## silver in place of an hafnium atom in amorphous Hf41Si11N48, mean across local environments, one per site
r2SCAN meta-GGA results
remark: not checked against measurements; a learned potential made the glass; some hops end in hardly any well; some hops differ from the host atom's; sites were chosen for an easy hop of the host's atom
activation energy of the vacancy hop relative to Hf's own (barrier difference less binding): -1.09 eV